{"compound": "rhombohedral ZrHf4N5", "space_group": "R-3m, no. 166", "system": "(010) biaxial strain, ε = +3%", "method": "r²SCAN", "density of states within about 0.2 eV of the Fermi level [states/eV per atom]": 0.298}
{"compound": "MoV2O8", "system": "ultrathin sheet, +1% uniaxial strain along the shortest lattice vector, other dimensions fixed", "method": "PBE", "hole mass (harmonic mean over directions) [m_e]": 5.681, "energy relative to the unstrained cell [meV/atom]": 0.804, "uniaxial stress, positive in tension [N/m]": 0.836}
{"compound": "rhombohedral Zn4CdS3Se2", "space_group": "R3m, no. 160", "method": "r²SCAN", "static dielectric constant": 9}
{"compound": "rhombohedral HgZnSeTe", "space_group": "R3m, no. 160", "system": "(10-10) biaxial strain, ε = -3%", "method": "PBEsol", "volume [Å³ per atom]": 28}